## Al2PAs (Cm), (010) surface plane, 11.9 Å film
DFT (PBE) results
average distance from each atom to its closest neighbor: 2.387 angstrom
slab thickness d between the centres of the outermost atoms: 10.55 angstrom
minimum nearest-neighbour distance: 2.333 angstrom

## α-PbO2-type SnO2 (Pbcn), (001) surface plane, 5.3 Å film
DFT (PBE) results
average distance from each atom to its closest neighbor: 2.025 angstrom
slab thickness d between the centres of the outermost atoms: 4.426 angstrom
minimum nearest-neighbour distance: 1.997 angstrom

## PtNiSi2 (Pmn21), (100) surface plane, 3.5 Å film
DFT (PBEsol) results
average distance from each atom to its closest neighbor: 2.238 angstrom
slab thickness d between the centres of the outermost atoms: 1.788 angstrom
minimum nearest-neighbour distance: 2.193 angstrom

## B2 CoFe, (110) surface plane, 8.0 Å film
DFT (PBE) results
average distance from each atom to its closest neighbor: 2.419 angstrom
slab thickness d between the centres of the outermost atoms: 6.069 angstrom
minimum nearest-neighbour distance: 2.372 angstrom

## Zr2CN (P4/mmm), (110) surface plane, 9.2 Å film
DFT (PBEsol) results
average distance from each atom to its closest neighbor: 2.225 angstrom
slab thickness d between the centres of the outermost atoms: 7.003 angstrom
minimum nearest-neighbour distance: 2.123 angstrom

## MoSeTe (P-3m1), 2D form, 1 layer
rev-vdW-DF2 results
average distance from each atom to its closest neighbor: 2.610 angstrom
thickness between the outermost atoms: 3.495 angstrom
length of lattice vector a: 3.421 angstrom

## CoNiSi2 (Pmn21), (100) surface plane, 6.3 Å film
DFT (PBE) results
average distance from each atom to its closest neighbor: 2.228 angstrom
slab thickness d between the centres of the outermost atoms: 4.562 angstrom
minimum nearest-neighbour distance: 2.193 angstrom

## zuktamrurite (FeP2), (010) surface plane, 8.4 Å film
DFT (PBEsol) results
remark: doubtful
average distance from each atom to its closest neighbor: 2.188 angstrom
slab thickness d between the centres of the outermost atoms: 7.209 angstrom
minimum nearest-neighbour distance: 2.118 angstrom